Simulation summary

RuTi in No. 221, vacancy-assisted Be migration, on Ti's site, paired with a vacancy of Ti, rich limits set by the pure elements or spontaneous vacancies, ignoring other compounds by r2SCAN meta-GGA (remark: this method missed its lab check; may not be converged with the cell's size; an upper bound; diffusion in real samples may be far faster) → activation energy of diffusion with equilibrium vacancies, Ru-rich 5.18 eV, activation energy of diffusion with equilibrium vacancies, Ti-rich 6.87 eV